DFT results

compound  system  method  remark  solution enthalpy referenced to the pure solute element [eV]
hexagonal MnPtGa  W as a dilute alloying solute  r2SCAN  it replaces Mn; with a chemical potential of -0.53 eV for the replaced atom  1.32